Simulation summary

formula, space group, theory, result
Sr2CuAu4Al3, "P-4m2, No. 115", r²SCAN, "electrons per atom (filled shells, Cu 3d) 9.8; band centre from the Fermi level (filled shells, Cu 3d) -2.44 eV; electrons per atom (filled shells, Au 5d) 9.7; band centre from the Fermi level (filled shells, Au 5d) -5.27 eV; electrons per atom (filled shells, Al 3p) 2.6; band centre from the Fermi level (filled shells, Al 3p) -2.98 eV"
C10H8N2S, "P-1, No. 2", r2SCAN+rVV10, "electrons per atom (filled shells, C 2p) 2.8; band centre from the valence band top (filled shells, C 2p) -4.96 eV; electrons per atom (filled shells, H 1s) 0.7; band centre from the valence band top (filled shells, H 1s) -5.91 eV; electrons per atom (filled shells, N 2p) 3.6; band centre from the valence band top (filled shells, N 2p) -3.36 eV"
MgGaAlO4, "P4122, No. 91", r²SCAN, bulk modulus 206 GPa
SrMg2PtAu, "I4mm, No. 107", r²SCAN, elastic constant (C11) 89.0 GPa; elastic constant (C12) 44.9 GPa; elastic constant (C13) 54.5 GPa; elastic constant (C33) 107 GPa; elastic constant (C44) 23.2 GPa; elastic constant (C66) 30.8 GPa
NiAgSb6, "C2/m, No. 12", r2SCAN+rVV10, mean Bader charge (Ni) -0.23 e; mean Bader charge (Ag) -0.17 e; mean Bader charge (Sb) 0.07 e
CuIn2SbO6, "R3, No. 146", r²SCAN, quadrupole coupling size (Sb) 35.4 MHz; highest NQR line (Sb) 10.6 MHz
CaNiZnGe2, "I-4m2, No. 119", r²SCAN, bulk modulus 87 GPa
Ta4VS8, P63/mmc, r²SCAN, states at Fermi level with spin-orbit coupling 0.32 per eV per atom; cohesive energy with spin-orbit coupling 5.79 eV/atom
CsTlHg2F8, "P2/m, No. 10", r²SCAN, volume 18 Å³ per atom
La2ScAg, "P4mm, No. 99", r²SCAN, mean Bader charge (La) 0.32 e; mean Bader charge (Sc) 0.96 e; mean Bader charge (Ag) -1.59 e
Cu3MgNi4O12, "Im-3, No. 204", r2SCAN+U, nearest neighbours (Cu–O) 1.84 Å; nearest neighbours (Ni–O) 1.91 Å; nearest neighbours (Mg–O) 2.50 Å
Zr2Ni9Sb, P4/mmm, r²SCAN, "electrons per atom (filled shells, Sb 5p) 3.6; band centre from the Fermi level (filled shells, Sb 5p) -5.43 eV"
U2SnS6, "C2/m, No. 12", r2SCAN+rVV10 shifted to the HSE06 gap, refractive index at 589 nm (nearly perpendicular to the ab plane) 2.84; refractive index at 589 nm (along b) 2.97; refractive index at 589 nm (at 5° from a) 2.91
Ag6Au5Ga, Immm, r²SCAN, reflectance (450 nm) 65 %; reflectance (550 nm) 81 %; reflectance (633 nm) 85 %; reflectance (650 nm) 86 %
lanthanum formate, "R3m, No. 160", r²SCAN, quadrupole coupling size (H) 0.166 MHz; highest NQR line (H) 0.127 MHz; field gradient Vzz (C) 4.43 ×10²¹ V/m²; field gradient's asymmetry (C) 0.59
ZrSe5, "Cmcm, No. 63", r2SCAN+rVV10, states at the Fermi level per eV per atom of its element (Zr 4d) 0.003; states at the Fermi level per eV per atom of its element (Se 4p) 0.009
GaAl11, "P6/mmm, No. 191", r²SCAN, states at the Fermi level per eV per atom of its element (Ga 4s) 0.12; states at the Fermi level per eV per atom of its element (Ga 4p) 0.26; states at the Fermi level per eV per atom of its element (Al 3p) 0.26
Cu2SiS3, Cmc21, r²SCAN, bulk over shear modulus 2.22; longitudinal sound speed 5.95 km/s; transverse sound speed 3.16 km/s; mean sound speed 3.53 km/s; Debye temperature 405 K; minimum lattice thermal conductivity 1.0 W/(m K)
strontium orthogermanate, "P21/m, No. 11", r²SCAN, elastic constant (C46) -11.7 GPa
TiCr6P4, "P-6m2, No. 187", r²SCAN, mean Bader charge (Ti) 1.44 e; mean Bader charge (Cr) 0.70 e; mean Bader charge (P) -1.41 e
Rb2CoTiS4, "Fddd, No. 70", r2SCAN+rVV10, electron mass (along a) 0.76 m_e
Ca2(PO4)Cl, "Pbcm, No. 57", r²SCAN, "electrons per atom (filled shells, P 3p) 1.0; band centre from the valence band top (filled shells, P 3p) -4.89 eV; electrons per atom (filled shells, O 2p) 5.2; band centre from the valence band top (filled shells, O 2p) -2.54 eV; electrons per atom (filled shells, Cl 3p) 5.8; band centre from the valence band top (filled shells, Cl 3p) -1.37 eV"
Ra3Ca2Si2N6, "C2/c, No. 15", r²SCAN, volume 18 Å³ per atom
CsRbCuF4, Cmcm, r²SCAN, formation energy -2.5 eV per atom